Computed values

With GAM, we obtain for Zr2CoRh in P4/mmm a formation enthalpy of -0.43 eV/atom.
With GFN1-xTB (tight binding), we obtain for HfSi3C4 in P-4m2 (remark: without LO-TO splitting) a highest phonon wavenumber at q = 0 (without LO–TO splitting) of 723 cm-1.